Compound  Case  Theory  Remark  Elastic momentum-transfer cross section Q_m at 100 eV [Å²]  Elastic momentum-transfer cross section Q_m at 300 eV [Å²]  Elastic momentum-transfer cross section Q_m at 1000 eV [Å²]  Elastic momentum-transfer cross section Q_m at 3000 eV [Å²]
isolated neutral S–Rb diatomic system  lowest state found, classical two-body scattering using the repulsive portion of V(R), COM collision energy  scalar-relativistic ωB97M-V  not checked against measurements  4.07  2.38  1.13  0.534